Calculated properties

Task: estimate the GGA-PBEsol result for a single Cu adatom on Cu(111) with Ge in a quarter of its top layer (remark: not checked against measurements; the added element's arrangement is assumed).
Answer: Ea for hopping along the fast-diffusion direction 0.124 eV

Q: What does r²SCAN+rVV10 give for a single Ru adatom on the Ru_0.75Sn_0.25 surface alloy on Ru(0001) (alloyed in the top layer only) (remark: not checked against measurements; functionals disagree on its spin; the slab's magnetism may be an artefact; the added element's arrangement is assumed)?
A: The Ea for hopping along the fast-diffusion direction is 0.852 eV.